First-principles data

a wurtzite-type Al$_{0.67}$Sc$_{0.33}$N(0001) capacitor with Rh-terminated RhAl(001) electrodes at zero bias (8 cation planes thick, ordered alloy with zigzag chains of the rarer cation, CsCl-type RhAl strained to fit the film, abrupt single-domain model, polarized from bottom to top, with one N moved from the film's outermost layer into the electrode at the top interface, one per 83 Å², neutral cell) was studied in PBEsol with a finer k-mesh on r2SCAN+rVV10 geometries (remark: not checked against measurements; the electrode is strained by up to 5.3%), where its energy to move that N into the electrode equals 4.12 eV.